DFT results

V_O + 2 H near the a-SiO2/a-InGaZnO4 interface, 2.2 Å deep in a-InGaZnO4, measured from interface 2; TASK (remark: one site in one model; the glass itself may hold the carrier; the passivant doesn't stay bonded at the defect; a nearby site is lower; a lower state of another sort isn't counted; includes a wider rearrangement of the stack; an unsure charge correction; the same calculation in HSE06 missed its lab check); Et − Ev (+4/+2), a-InGaZnO4 1.94 eV